DFT results

Calculations on double perovskite Cs2AgAsCl6 (space group Fm-3m) with r2SCAN yield a magnetic moment of 0.0 μ_B/atom.
Calculations on HgHfCl4 (space group C2/c) with optB86b-vdW yield a magnetic moment of 0.0 μ_B/atom.
With r²SCAN+rVV10, we obtain for Rb3VO2S2 (space group Fmm2) a magnetic moment of 0.0 μ_B/atom.
With r²SCAN+D4, we obtain for AgSCN (space group C2/m) a magnetic moment of 0.0 μ_B/atom.